* bixbyite In2O3, Ag substitutional on In (Ag_In), on the In site with 6 O neighbours at a mean 2.19 Å, net spin 1 μB at charge +1 and 0 μB at charge 0, in a metastable form at charge +1: HISS offset ΔQ of the potential energy curve minima for charge states +1 and 0 2.75 amu^½ Å, maximum atomic displacement between charge states +1 and 0 0.15 Å
* beta-Si3N4 [P63/m], Ge on Si's site next to P on Si's site, net spin 0 μB at charge -1 and 1 μB at charge -2, in a metastable form at charge -2: r2SCAN (remark: it has rearranged away from the named sites; one charge is never the lowest (negative U)) offset ΔQ of the potential energy curve minima for charge states -1 and -2 2.74 amu^½ Å, maximum atomic displacement between charge states -1 and -2 0.36 Å
* HfZrO4 [#7], W substitutional on Hf next to H at an interstitial site (W_Hf–H_i), net spin 2 μB at charge +1 and 1 μB at charge 0, in a metastable form at charge 0: HISS offset ΔQ of the potential energy curve minima for charge states +1 and 0 3.30 amu^½ Å, maximum atomic displacement between charge states +1 and 0 0.22 Å
* C [#227], substitutional Pd atom (Pd_C), net spin 3 μB at charge -1 and 2 μB at charge -2: r2SCAN (remark: one charge would lose its carrier to a band) offset ΔQ of the potential energy curve minima for charge states -1 and -2 1.16 amu^½ Å, maximum atomic displacement between charge states -1 and -2 0.10 Å
* Zn_Si close to the interface of the a-SiO2/a-InGaZnO4 heterostructure, model no. 2, 1.6 Å into the amorphous SiO2 from interface 2, at a site bonded to 4 O: HSE06 (remark: one site in one model; includes a wider rearrangement of the stack; involves a charge at which the stack's own anions bond to each other; not converged with the cell's size; this method missed its lab check; includes rebonding) total mass-weighted displacement, +2/+1 22.2 amu^½ Å
* monoclinic Ga2O3, N substitutional on O next to H at an interstitial site (N_O–H_i), on the O site with 3 Ga neighbours at a mean 1.87 Å, net spin 1 μB at charge +1 and 0 μB at charge 0, in a metastable form at charge 0: HISS (remark: one charge is never the lowest (negative U)) offset ΔQ of the potential energy curve minima for charge states +1 and 0 2.04 amu^½ Å, maximum atomic displacement between charge states +1 and 0 0.17 Å
* CuAu-I ordered InGaAs2, Pd substitutional on Ga (Pd_Ga), net spin 0 μB at charge +1 and 1 μB at charge 0: HSE06 offset ΔQ of the potential energy curve minima for charge states +1 and 0 1.37 amu^½ Å, maximum atomic displacement between charge states +1 and 0 0.05 Å
* alpha-quartz SiO2 [P3221], B on Si's site next to interstitial Cu, net spin 1 μB at charge +1 and 0 μB at charge 0: HISS offset ΔQ of the potential energy curve minima for charge states +1 and 0 5.22 amu^½ Å, maximum atomic displacement between charge states +1 and 0 0.50 Å